At the HISS level, HoH2O2Cl (P21/m) shows a magnetization M of 0.67 μB per atom.

According to DFT (LDA), In4ZnBa(110) surface (Cmcm) (film 9.0 angstroms in thickness) (remark: doubtful: it includes the strain energy of another functional's geometry) has a surface energy of 0.79 J m-2.

According to vdW-DF2, a free-standing 2D crystal of CaSr2I6 (C2/m) (1 monolayer) has an ionization potential of 6.93 eV.

According to DFT (LDA), Lu2YLaO6 (Pmn2_1) has a harmonic mean of the directional hole effective masses of 1.101 m_0.

According to HISS, a neutral Sn vacancy (V_Sn) (14-fold site) in Sn3Nb4 (I4/mmm) (supercell size: 35 atoms) has a density of states within about 0.4 eV of the Fermi energy of 0.478 states/eV per atom.

At the DFT-r2SCAN level, S substituting for O in AgBO2 (I-42d) (1 in 16) shows a substitution energy of 2.12 eV.

According to r2SCAN+D3(BJ), La substituting for Zr in ZrGe2O6 (C2/c) (1 in 4) has a substitution energy of 3.24 eV.

According to r2SCAN+D3(BJ), Cu9Ca2Sr(100) surface (C2/m) (film 8.4 angstroms in thickness) has a work function of 3.25 eV.

According to SCAN+rVV10, a neutral Zr-on-Hf antisite defect (Zr_Hf) in ZrHfCa2Sb4 (P2/m) (32-atom simulation cell, with respect to the elemental phases) (remark: doubtful: it includes the strain energy of another functional's geometry) has a formation enthalpy of -0.46 eV.

According to DFT-PBEsol, a neutral Zn vacancy (V_Zn) (site 3 of 7) in Zn13Au3 (Amm2) (supercell size: 32 atoms) (remark: doubtful) has a density of states within about 0.4 eV of the Fermi energy of 0.254 states/eV per atom.

At the DFT (LDA) level, Al2B3P4As(11-20) surface (R3m) (film 5.2 angstroms in thickness) shows a work function of 5.22 eV.

At the r2SCAN+rVV10 level, a free-standing 2D crystal of V2O5 (P2_1/c) (1 monolayer) shows an electron affinity of 6.45 eV. When V2O5 (Pmmn) is measured, the electron affinity is 6.46 eV.

At the DFT-r2SCAN level, Cu3NiCo3 (Imm2) shows a B0 of 189 GPa.

At the SevenNet-l3i5 (machine-learned potential) level, B substituting for C in Ti4SiC2S (P-6m2) (1 in 8) shows a substitution energy of 0.78 eV.

At the DFT-PBEsol level, a neutral Pb-on-Se antisite defect (Pb_Se) (site 1 of 3) in Pb5SSe3Te (Cm) (30-atom simulation cell, with respect to the elemental phases) (remark: doubtful) shows a formation enthalpy of 2.47 eV.

According to MS-B86bl, a free-standing 2D crystal of Sn3TiS2Se6 (Cm) (1 monolayer) has an ionization potential of 5.92 eV.

At the DFT-HSE06 level, Al-site Ti (Ti_Al) (site 2 of 3) in Al4CO4 (Cmc2_1) (substituted fraction x = 1/24) shows a calculated largest energy gap near the Fermi level of 2.392 eV, a calculated highest occupied to lowest unoccupied eigenvalue gap of 2.327 eV, a total spin magnetic moment of the cell of 1 Bohr magnetons and a largest local magnetic moment (spin contribution) of 0.745 Bohr magnetons.

At the DFT (LDA) level, a neutral H interstitial defect (H_i) in PbNiNa2O4 (P2/m) (32-atom simulation cell, with respect to the elemental phases) (remark: doubtful: it includes the strain energy of another functional's geometry) shows a formation enthalpy of -0.20 eV.

At the DFT-PBEsol level, Co3Mn2Ge (P-3m1) shows a lowest ω_opt(Γ) (< 0 if imaginary) of 102.7 cm^-1.

According to DFT (LDA), Al2BaSi2(101) surface (I4/mmm) (film 16.0 angstroms in thickness) has a work function of 4.09 eV.

According to DFT-r2SCAN, a (10-10) film of MnNi5 (about 7 Å thick ({11-20} on the underlying hexagonal axes)) has a magnetization M of 1.22 μB per atom.

At the MS2 level, Fe substituting for Si in Mg2SiO4 (P-3m1) (1 in 6) (remark: doubtful: it includes the strain energy of another functional's geometry) shows a substitution energy of 6.19 eV.

According to DFT (LDA), a neutral Te vacancy (V_Te) (7-fold site) in SrTe2 (Pnma) (24-atom supercell, Sr-rich conditions) (remark: doubtful: it includes the strain energy of another functional's geometry) has a formation enthalpy of -0.09 eV.

According to DFT-PBEsol, a neutral Y vacancy (next to 3 Mg, 12 Rh and 1 Y) in MgY3Rh8 (Cm) (36-atom cell) has a density of states within about 0.4 eV of the Fermi energy of 0.848 states/eV per atom.

At the DFT-HSE06 level, AlGaTe3 (Cc) shows a calculated lowest direct band-gap energy E_dir of 1.830 eV.

At the SevenNet-l3i5 (machine-learned potential) level, Ag5Pt2Ni (Cmmm) shows a mean atomic volume of 16.5 Å3/atom.

At the DFT-PBEsol level, MgZnSiGeP4 (I-4) shows a B0 of 80 GPa.

At the DFT-PBEsol level, Na substituting for Mg in Ba2MgBi2 (C2/c) (1 in 6) shows a substitution energy of 0.72 eV.

At the EAM (force field) level, CuCo4Ti5 (P4/mmm) shows a Hill-averaged shear modulus GH of 31.18 GPa, a Young's modulus E in the Hill approximation of 86.38 GPa, a c11 of 130.4 GPa, a c12 of 123.2 GPa, a c13 of 122.8 GPa and a c33 of 130.4 GPa.

According to DFT-r2SCAN, N-site F (F_N) (next to 2 Hf, 2 Ti and 2 V) in VTi3Hf2N6 (Pm) (substituted fraction x = 1/12) has a density of states within about 0.4 eV of the Fermi energy of 0.406 states/eV per atom, a spin polarization near the Fermi level of 3.95 %, a total spin magnetic moment of the cell of 3.589 Bohr magnetons and a largest local magnetic moment (spin contribution) of 1.817 Bohr magnetons.

At the HISS level, hexagonal VCsCl3(10-10) surface (P6_3/mmc) (film 12.4 angstroms in thickness) (remark: not the ground state) shows an ionization potential of 5.07 eV.

At the DFT-PBEsol level, Hf3P (Cmcm) shows a lowest ω_opt(Γ) (< 0 if imaginary) of 85.07 cm^-1.